Computed values

compound	symmetry	functional	colour parameter L*	a* (CIELAB colour)	b* (CIELAB color)	chroma (C*_ab)
Zr2NiPdCu2Al2	#115	r2SCAN	70	2	-2	3